atomic N adsorbed on zinc-blende ZnS(110), with one H2S for each top Zn, a third of them split into SH and H (coverage 0.82 per nm², reacted: NSH2 (with H2S from the surface, on Zn)) was studied in RPBE-D3//r2SCAN+rVV10 (remark: not checked against measurements; the surface is metastable, as it has a lower form; other products may be lower), where its ΔE_ads, reactive, from the gas phase (exothermic < 0) equals -3.48 eV.
Within rev-vdW-DF2, the band of the bend of OH bonded to two Al (mixed with the Si-O stretch of O bonded to two Al and Si; the higher in wavenumber of 2 such; 7 modes per cell) at the reacting site before the step O-SiMe3* + ZnEt2 → O-ZnEt* + SiMe3Et (earlier: SiMe3(NMe2) binds at O-H and loses NMe2 as HNMe2) on hydroxylated α-Al2O3(0001) slab bearing 15.3 bridging OH per square nanometer of surface (cell covering 1.4 square nanometres) (remark: such values missed their lab check in r2SCAN+rVV10) is found to have an intensity-weighted band center in the harmonic approximation of 905 cm-1.
An O atom (bonded to 1 In, 1 Ga and 1 Zn at 1.82 to 2.07 Å) (the higher in coupling of 2 such) in amorphous InGaZnO4 (cooled at 3 K/ps) (defect-free, quenched sample 6) was studied in r2SCAN with semicore states (remark: such values missed their lab check; a learned potential made the glass), where its ¹⁷O quadrupole coupling constant (C_Q) equals 5.84 MHz.
Within rev-vdW-DF2 on r2SCAN+rVV10 geometries, the reaction Si-O + HCl → Si-Cl + H-O of one molecule with one Si-O bond in Si4O5N2 (amorphous) (one bond selected for low E_TS, r = 1.63 Å, θ(Si–O–Si) = 131°, nearest neighbors of attacked Si: 3 O and 1 N, of leaving O: 2 Si) (remark: the same calculation in r2SCAN+rVV10 missed its lab check on reaction energies; a learned potential made the glass; the attacked bond doesn't fully break) is found to have an energy of reaction from the separated gas molecule and glass, negative when energetically favored of 0.41 eV.
Within transition-state theory on RPBE with r2SCAN+rVV10's prefactor, a single Pt adatom at a close-packed step of W(110) (remark: the same calculation in r2SCAN+rVV10 missed its lab check on barriers) is found to have a terrace hopping rate per path at 25 °C of 140 s⁻¹, a terrace hopping rate per path at 100 °C of 13000 s⁻¹, a terrace hopping rate per path at 250 °C of 2.3e+06 s⁻¹ and a terrace hopping rate per path at 400 °C of 3.9e+07 s⁻¹.
Within r2SCAN+rVV10, an unsupported 6-cation-layer (100) slab cleaved from ferroelectric o-ZrO2 (Pca21) (c is the polar axis, 1×2 cell, bare, 2 Dy substituting Zr plus 1 missing O per 51 Å² cell, in the film's middle layers) (remark: not checked against measurements; the doped film is only metastable) is found to have a site-averaged dysprosium effective coordination number of 5.95, a mean Dy bond distance of 2.232 Å, an average Bader charge of Dy of 2.08 e, a d_min(Dy–Dy) of 3.72 Å, a d_min(Dy–V_O) of 2.10 Å and an average change in bond vectors far from the dopants of 0.12 Å.
the Si(SiH3)(OH)2-SiH3 + ClO⁻ reaction in water (Si–Si bond oxidation, silicon cluster model) (+3 explicit H2O, 1 M etchant, 1-step oxidation) was studied in ωB97M-V/C-PCM//B3LYP-D4 (remark: this method missed its lab check; only the oxidant's O transfer was searched, and its Cl transfer may be much faster), where its effective activation Gibbs energy at 25 °C (maximum rise above the lowest preceding minimum, reactants included) equals 37.3 kJ mol⁻¹ and its common logarithm of the transition-state theory (TST) rate per bond per second in 1 molar etchant at 25 °C equals 6.3.
Within r2SCAN on HSE06 geometries, the complex formed by a zirconium-for-silicon substitution and a zirconium-for-silicon substitution in alpha-quartz O2Si (P3_221) (charge -1, spin 1/2, about C1 symmetry, nucleus: Si with 4 O at 1.58 to 1.63 Å, 5.15 Å from the atom with the most spin) (remark: a lower, rearranged state exists; the isotropic part lacks core polarization) is found to have an isotropic hyperfine interaction with the ²⁹Si nucleus of -11.1 MHz and a ²⁹Si dipolar hyperfine coupling T (A∥ = a_iso + 2T) of -0.84 MHz.
Within PBEsol ΔSCF on r2SCAN+rVV10 geometries, an O atom (bonded to H and P; one of 2 alike) of intact adsorbed BuPO3H2 on clean Mo(110) (adsorbate coverage of 0.65 per nm²) (remark: its lab check passed, but had no case like this) is found to have an O 1s BE (vs. E_F, one-point calibration to experiment) of 533.18 eV.
Within r2SCAN+rVV10, Hf(NEtMe)4 adsorbed on fluorinated β-Ga2O3(010), with 2.9 terminal F and 8.7 bridging F per nm² (molecular adsorption, coverage 0.49 nm⁻²) (remark: not checked against measurements; the surface is metastable, as it has a lower form; a bond of the surface opens) is found to have an adsorbate binding energy E_b (more negative = stronger binding) of -3.84 eV.
The etch step (*As)2(*AsH)GaBr → the surface without it + GaBr(g) (GaBr leaving; once the site has reacted with 1 HBr) on adsorbate-free GaAs(110) (computational cell spanning 1.35 nm² in the surface plane) was studied in r2SCAN+rVV10, where its ΔE_ZPE to the separated products equals -0.06 eV.
P on C's site next to interstitial H in 4H-SiC (P63mc) (on the quasi-cubic site of C, net spin 0 μB at charge +2 and 1 μB at charge +1, in a metastable form at charge +1) was studied in DD-r2SCAN (remark: one charge is never the lowest (negative U); it has rearranged away from the named sites; the pair isn't bound at some charges; such values missed their lab check), where its vertical defect-to-conduction-band transition energy, initial charge +1 equals 1.21 eV and its vertical emission energy for radiative hole capture at charge state +1 equals 2.29 eV.
a shorted capacitor of wurtzite Al0.67Sc0.33N (0001) on Mo(110) and under Al(111) (8 cation planes thick, ordered alloy with zigzag chains of the rarer cation, bcc Mo and fcc Al strained to fit the film, abrupt single-domain model, polarized toward the top interface) was studied in LDA on r2SCAN+rVV10 geometries (remark: not checked against measurements), where its out-of-plane electric field E_z inside the film (negative if antiparallel to P) equals 0.1 MV/cm.
Within HSE, interstitial chlorine in cubic Dy2O3 (remark: a lower state may be missing; the carriers may be the host's own; a charge may not be stable; the host's gap may be too narrow; this method missed its lab check; 4f levels left out) is found to have an ε(2+/+) − E_v of 0.37 eV and an E_c − ε(2+/+) of 5.09 eV.
The reaction Mg(C5H5)2(g) + H* → MgC5H5* + C5H6(g) (exchange with a surface group; the molecule's C atom bonds to the surface group's H atom, and the rest of the molecule stays on the surface) at a surface P atom on H-covered GaP(001)-2×2 (one H on each dimer, 1.18 nm² cell) was studied in ωB97M-V//r2SCAN+rVV10 (remark: not checked against measurements), where its activation barrier from the adsorbed state equals 1.10 eV, its E_TS − E(separated reactants) equals 0.24 eV, its reverse activation barrier measured from the adsorbed final state equals 0.40 eV and its overall energy barrier including desorption (largest rise from any state to a later one) equals 1.10 eV.
Within r²SCAN, an O atom (bonded to 1 In and 3 Zn; 2.36 Å from the defect) at interstitial H (charge -1; as H on metal; nearest metals Zn at 1.6 Å, Zn at 1.9 Å, In at 2.2 Å, Zn at 3.0 Å and Zn at 3.1 Å) in amorphous oxide of In and Zn in the atomic ratio 1:3 (remark: not checked against measurements; a learned potential made the glass; usually not the lowest form at this charge; without the cell's charged background, about 0.2 eV higher per unit of positive charge; with the core hole its sign may differ) is found to have an initial-state contribution to the O 1s binding energy shift from the average over O atoms in the defect-free film of -0.27 eV and a ΔE_B(O 1s, initial state) with respect to the same site in the defect-free cell of -0.19 eV.
A tellurium-for-oxygen substitution in monoclinic O2Zr (charge +1, spin 1/2, on the O site with 3 Zr at a mean 2.09 Å, about C1 symmetry, nucleus: O with 3 Zr at 2.05 to 2.18 Å, 3.24 Å from the atom with the most spin) was studied in r2SCAN on HSE06 geometries (remark: this charge is never the stable one), where its C_Q(¹⁷O) equals -0.70 MHz and its net unpaired spin inside the atomic Voronoi polyhedron equals 0.027 electrons.
the clean α-MoO3(010) surface with an adsorbed Co_3 cluster (lowest-energy 2D structure, lying flat) was studied in r2SCAN+rVV10, where its shortest intracluster Co–Co distance equals 2.35 Å, its shortest distance to a surface O atom equals 1.83 Å, its q_B(cluster) equals 2.47 e, its cluster-projected net spin moment, Hirshfeld scheme equals 5.8 Bohr magnetons and its adhesion energy of the cluster to the support, without cluster relaxation energy (positive = attractive) equals 7.43 eV.
Within LDA, layered hexagonal (held flat) AlN with Mg on 25% of the cation sites and Sn on 25% of the cation sites (stress-free, one quasi-random Al24Mg12Sn12N48 cell) (remark: not checked against measurements) is found to have a cell length a of 3.442 Å and a c lattice parameter of 4.357 Å.
The reaction Si-H* + Ga(NMe2)3 → Si-Ga(NMe2)2* + HNMe2 (ligand exchange on a hydrogen-ended surface) on H-saturated Si(100)-2×1 (two H per dimer, one on each Si) (calculated in a cell of 1.18 square nanometers) was studied in r2SCAN+rVV10 (remark: its k-points omit Γ, so the gap may be too wide), where its vacuum-referenced highest occupied level of the unreacted slab equals -5.26 eV, its energy of the slab's lowest unoccupied state relative to the vacuum level before reaction equals -3.56 eV and its energy of the slab's highest occupied state with respect to vacuum after reaction and desorption of any gaseous byproduct equals -4.76 eV.
gaseous P(NHMe)3 (name: tris(methylamino)phosphine) was studied in binary-encounter-Bethe (BEB) theory on Hartree-Fock orbitals with an ωB97M-V threshold (remark: this method missed its lab check), where its maximum total EI cross section equals 18.7 Å².
Within r2SCAN+rVV10, a Si atom (in Cl3Si; bonded to 3 Cl, and to O of the surface) of reacted SiCl4 (split into Cl3Si (on Cu and O) and Cl (on Cu)) on bare Cu2O (111) substrate (adsorbate coverage of 0.81 per nm²) (remark: another termination may be more stable; the surface is metastable, as it has a lower form; includes a rearrangement of the slab; other products may be lower) is found to have a min. Si-Cl bond distance of 2.01 Å, a longest Si–Cl bond of 2.12 Å, a length of the Si-O bond to the substrate of 1.61 Å and a height h above the top non-H atom of the adsorbate-free slab of 1.6 Å.
a shorted capacitor of wurtzite Al0.67Sc0.33N (0001) between W(110) electrodes (8 cation planes thick, ordered alloy with zigzag chains of the rarer cation, bcc W strained to fit the film, abrupt single-domain model, with 1/3 N added for each outermost cation at its top interface, polarized away from the top interface) was studied in r2SCAN+rVV10 (remark: not checked against measurements), where its change in electron barrier height at the top interface relative to the stoichiometric interface equals 0.26 eV.
thermal ALD of MoSi2 on Si-terminated hexagonal MoSi2(10-11) from MoBr4, then Si2H6 (doses: 10 Pa for 2 s then 100 Pa for 10 s, with 5 s purges) was studied in a mean-field microkinetic model on optB88-vdW//rev-vdW-DF2 (worse than guessing on published processes) (remark: this model missed its lab check; growth from the precursor alone may be false; some by-products' volatility is assumed; saturation is unsure, as dense layers rebuild the surface; a dose's limit may be the assumed depth at some temperatures), where its upper bound of the ALD temperature window, 50–400 °C scan equals 400 °C.